Simulation summary

We ran DFT (r2SCAN) on HfSi (#63) (face: (0 1 0), rich: Hf) and found that its γ_(010) (most stable termination, Hf-rich limit) is 1.83 J m-2 and its work function Φ of the lowest-energy (010) surface termination at the Hf-rich limit is 4.51 eV.